{"formula": "Bi2Sr3Se6", "sg": "R-3m", "case": "-1.5% strain along [1-100], no Poisson relaxation", "xc": "rVV10", "computed smallest direct gap [eV]": 0.599}
{"formula": "YSc6N7", "sg": "I4/mmm", "xc": "N12", "density of states within about 0.4 eV of the Fermi level [states/eV per atom]": 0.047}
{"formula": "VP2", "sg": "P6/mmm", "xc": "HSE06", "volume [Å³ per atom]": 12.7}
{"formula": "NiFePt2Ca4N2", "sg": "I4/mmm", "case": "under biaxial strain of -1.6% in the (001) plane", "xc": "MACE-MPA-0 (machine-learned potential)", "energy relative to the unstrained cell [meV/atom]": 5.214, "mean in-plane stress, positive in tension [GPa]": -3.004}
{"formula": "AuBa2Si", "sg": "R3m", "xc": "MS-B86bl", "formation energy [eV per atom]": -0.54}
{"formula": "La4Sr3O9", "sg": "R3", "xc": "BLYP", "remark": "doubtful: it includes the strain energy of another functional's geometry", "formation energy [eV per atom]": -3.32}
{"formula": "CrTiZr2Hf4N4", "sg": "Imm2", "xc": "HSE06", "formation energy [eV per atom]": -1.12}
{"formula": "VW3CN", "sg": "Imm2", "case": "under biaxial strain of +1.5% in the (010) plane", "xc": "PBEsol", "remark": "without LO-TO splitting", "highest zone-center phonon frequency [cm⁻¹]": 722}
{"formula": "β-Y2Si2O7", "case": "under biaxial strain of -2% in the (001) plane", "measured": "unstrained Y2Si2O7 (phase not stated): refractive index = 1.738 (at 589 nm, middle principal value)", "xc": "r2SCAN", "lowest optical phonon at the zone centre (negative if imaginary) [cm⁻¹]": 115.8, "mean electronic relative permittivity": 3.063, "long-wavelength refractive index (mean over directions)": 1.750}
{"formula": "Ge7C", "sg": "Amm2", "case": "under biaxial strain of -0.8% in the (001) plane", "xc": "PET-MAD-S 1.6 (machine-learned potential)", "volume [Å³ per atom]": 19.7}
{"formula": "InAl3Mg2Se8", "sg": "R-3m", "xc": "r2SCAN+D3(BJ)", "mean electronic relative permittivity": 6.330, "long-wavelength refractive index (mean over directions)": 2.516}
{"formula": "K2MgGeS4", "sg": "I-42m", "xc": "MS-B86bl", "volume [Å³ per atom]": 25.9}
{"formula": "Ca3PI3", "sg": "Pmm2", "xc": "r2SCAN", "formation energy [eV per atom]": -1.67}
{"formula": "Ru5Nb", "sg": "Cmmm", "xc": "SevenNet-l3i5 (machine-learned potential)", "elastic Debye temperature [K]": 307.3}
{"formula": "CdZn3Se3Te", "sg": "R3m", "xc": "SevenNet-l3i5 (machine-learned potential)", "bulk modulus [GPa]": 51}
{"formula": "LiCaAs", "sg": "I4/mmm", "xc": "HSE06", "remark": "without LO-TO splitting", "highest zone-center phonon frequency [cm⁻¹]": 358}
{"formula": "CoFe2Mn", "sg": "R-3m", "xc": "optB88-vdW", "remark": "doubtful: it includes the strain energy of another functional's geometry", "formation energy [eV per atom]": 0.22}
{"formula": "NiRh2Sb", "sg": "I4/mmm", "xc": "TASK", "net magnetic moment [μB per atom]": 0.24}
{"formula": "LuNaO2", "sg": "P63/mmc", "xc": "PBEsol", "formation energy [eV per atom]": -2.86}
{"formula": "SrClBr", "sg": "R-3m", "xc": "HSE06+BSE", "refractive index at 589 nm with excitons": 1.913}
{"formula": "Mg2YFe2", "sg": "I4/mmm", "xc": "PBEsol", "volume [Å³ per atom]": 18.6}
{"formula": "CoMnLaP2", "sg": "I-4m2", "case": "lattice parameters set to SrMnCoP2 values", "xc": "r2SCAN", "lowest optical phonon at the zone centre (negative if imaginary) [cm⁻¹]": 104.0}
{"formula": "OsNbLiSi", "sg": "F-43m", "xc": "MS2", "remark": "doubtful: the gap is so narrow that the bands may be inverted", "hole mass (harmonic mean over directions) [m_e]": 0.483}
{"formula": "Ni4ScSb", "sg": "F-43m", "xc": "LDA", "volume [Å³ per atom]": 12.8}